Computed values

* cristobalite-type BPO4 in I-4: r2SCAN+rVV10 formation energy -2.5 eV/atom